DFT results

We ran rev-vdW-DF2 on the band of the O-H stretch of weakly hydrogen-bonded OH bonded to Si (the lower in wavenumber of 2 such; one mode per cell) at the reacting site before the step Zr-O-H* + HfCl4 → Zr-O-HfCl3* + HCl (earlier: ZrCl4 binds at O-H and loses Cl as HCl, then H2O replaces the grafted group's Cl with OH, releasing HCl (three times)) on (101) surface of α-cristobalite SiO2 with 4.9 Q³ silanols/nm² (in-plane cell area of 1.6 nm²) and found that its d_avg of the bonds involved in the stretching mode is 0.981 Å.